{"compound": "alpha-GeSe", "space_group": "Pnma", "system": "+0.75% uniaxial strain along [010]", "method": "TM", "mean electron mass [electron masses]": 0.26}
{"compound": "TiTaBa2O6", "space_group": "P4/mmm", "method": "LAK", "remark": "doubtful: it includes the strain energy of another functional's geometry", "energy of formation [eV per atom]": -3.36}